Crystal & Space group & System & Functional & Remark & Result \\
\hline
Ga5ScN6 & #25 & lattice parameters set to Ga5AlN6 values & DSH & - & computed band gap E_g 3.98 eV \\
Ba3RhC3N3 & P63/m & at 6 GPa & HSE06 & - & computed band gap E_g 1.05 eV \\
Ir4Zn3In3 & #10 & - & r2SCAN & - & E_form -0.13 eV/atom \\
BaPd2Si & #59 & - & optPBE-vdW & - & electronic density of states near the Fermi level (within about 0.2 eV) 0.456 states/eV per atom \\
InSbS3 & #156 & lattice parameters set to InSbSe3 values & r²SCAN+D3(BJ) & - & mean distance to the closest neighbouring atom 2.672 Å; first-shell ⟨d⟩ at the S site 2.757 Å \\
MnCo7 & P-6m2 & - & MACE-MPA-0 (machine-learned potential) & - & single-crystal elastic constant C44 70.01 GPa; Poisson's ratio (Voigt–Reuss–Hill average) 0.276; longitudinal wave velocity of the polycrystalline aggregate 5.507 km s⁻¹; polycrystalline transverse sound velocity 3.062 km s⁻¹; Debye temperature (elastic) 456.8 K \\
V3Hf3GeSi2 & P-62m & - & optB86b-vdW & - & computed band gap E_g 0.00 eV \\
BaCuPS4 & #82 & +3% biaxial strain parallel to (001) & PET-OMAD-S (machine-learned potential) & - & cell volume per atom 25.4 A^3/atom \\
V2CoIrSi2 & P-4m2 & - & SevenNet-0 (machine-learned potential) & - & Voigt–Reuss–Hill shear modulus 30.21 GPa; Hill-averaged Young's modulus 85.86 GPa; single-crystal elastic constant C11 203.2 GPa; single-crystal elastic constant C12 172.7 GPa; single-crystal elastic constant C13 164.2 GPa; single-crystal elastic constant C33 230.0 GPa \\
SrCaIrRh3 & #160 & - & r2SCAN & - & cell volume per atom 18.4 A^3/atom \\
Sr5V5O14 & #164 & - & PBE+U & - & cell volume per atom 14.0 A^3/atom \\
C6H4Br2O2Se & #7 & pressurized to 2 GPa & HSE06+D3(BJ) & - & computed band gap E_g 3.90 eV \\
Sb & Im-3m & at 1 GPa & MN15-L & - & electronic density of states near the Fermi level (within about 0.2 eV) 0.601 states/eV per atom; average electron speed at the Fermi level 14.79 10⁵ m/s \\
Ag4Ge2S4TeSe & #8 & -1% biaxial strain parallel to (001) & evGW0@r²SCAN & - & computed band gap E_g 1.41 eV \\
MgCoNi2B & #123 & - & r2SCAN & - & cell volume per atom 11.0 A^3/atom \\
Cu2Zn2F7 & #12 & lattice parameters set to Ag2Zn2F7 values & PBEsol & - & maximum site-projected spin moment 0.402 μB \\
NaSnF2I & #11 & - & PBEsol & - & effective mass of electrons 0.69 m_e \\
MnFe5Pd2 & #139 & - & WC & doubtful: it includes the strain energy of another functional's geometry & E_form 0.14 eV/atom \\
CrGa & #198 & - & PBEsol & not the ground state; doubtful & density ρ 7.743 g/cc; mean distance to the closest neighbouring atom 2.397 Å; cell length a 4.709 Å; mean Ga-site bond distance (CN = 13) 2.701 Å \\
SnTaO3 & #5 & +0.8% biaxial strain parallel to (100) & vdW-DF3-opt2 & - & computed band gap E_g 0.00 eV \\
Co3Pt2Ni3 & #160 & - & EAM (force field) & without LO-TO splitting & highest Γ-point phonon frequency 297 cm-1 \\
ordered CoSi0.5Ge0.5 & #8 & - & r2SCAN & - & min. Si–1NN distance 2.316 Å; largest Si–ligand distance in the first coordination shell 2.833 Å \\
BeZn3TeS3 & #160 & Cm site ordering, fraction of unlike pairs = 50% & LDA+U & - & energy relative to the R3m ordering 0.000 meV atom⁻¹ \\
CaLaMn4Ge4 & #123 & - & rev-vdW-DF2 & - & electronic density of states near the Fermi level (within about 0.2 eV) 0.688 states/eV per atom; spin polarization ratio near the Fermi energy -20.76 %; maximum site-projected spin moment 2.029 μB \\
CH3N3O2Se & P-1 & +0.8% biaxial strain in the (010) plane & rVV10 & - & effective mass of electrons 2.62 m_e \\
Cd2ZnS2Se & #156 & pressurized to 6 GPa & WC & - & computed band gap E_g 0.62 eV \\
orthorhombic PdSi & - & - & PBEsol & - & bulk modulus B 171 GPa \\
Nb4V & I4/m & - & PBEsol & - & electronic density of states near the Fermi level (within about 0.2 eV) 1.540 states/eV per atom \\
Sc3Sn & #221 & lattice parameters set to Ti3Sn values & WC & - & electronic density of states near the Fermi level (within about 0.2 eV) 1.479 states/eV per atom; average electron speed at the Fermi level 2.175 10⁵ m/s \\
MgCdHg4S6 & Cm & +0.8% uniaxial strain along [100] & r2SCAN & - & effective mass of electrons 0.10 m_e \\
B11 TiAu & - & +1.5% biaxial strain parallel to (110) & r²SCAN+rVV10 & - & electronic density of states near the Fermi level (within about 0.2 eV) 0.504 states/eV per atom; average electron speed at the Fermi level 4.201 10⁵ m/s \\
Ti2Co3Cu2 & #160 & - & r2SCAN & - & E_form 0.16 eV/atom \\